thermal ALD of CoSi on Co/Si-terminated CoSi(100) from Co(acac)3, then SiHCl3, then H2 (doses: 10 Pa for 2 s then 100 Pa for 10 s then 100 Pa for 10 s, with 5 s purges, acac: acetylacetonate) was studied in a mean-field microkinetic model on r2SCAN+rVV10//rev-vdW-DF2 (worse than guessing on published processes) (remark: this model missed its lab check; the model has no sink for the precursor's carbon, so any that stays limits growth; some by-products' volatility is assumed; the slab's lower magnetic state isn't used; no growth of CoSi, with solid SiO2 favoured; that may be false, as this functional puts deposition too far uphill; not yet steady), where its net areal density of Co atoms added per cycle at 100 °C equals 0.00 atoms/nm² and its net areal density of Si atoms added per cycle at 100 °C equals 0.018 atoms/nm².
Within a mean-field microkinetic model on RPBE//rev-vdW-DF2 (worse than guessing on published processes), thermal ALD of CoSi2 on Si-terminated CoSi2(111) from Co(acac)3, then SiH4 (doses: 10 Pa for 2 s then 100 Pa for 10 s, with 5 s purges, acac: acetylacetonate) (remark: this model missed its lab check; growth from the precursor alone may be false; the model has no sink for the precursor's carbon, so any that stays limits growth; no growth of CoSi2; that may be false, as this functional puts deposition too far uphill) is found to have a net areal density of Co atoms added per cycle at 200 °C of 0.00 atoms/nm², a net areal density of Si atoms added per cycle at 200 °C of 0.00 atoms/nm², a net areal density of Co atoms added per cycle at 300 °C of 0.00 atoms/nm², a net areal density of Si atoms added per cycle at 300 °C of 0.00 atoms/nm², a net areal density of Co atoms added per cycle at 400 °C of 0.00 atoms/nm² and a net areal density of Si atoms added per cycle at 400 °C of 0.00 atoms/nm².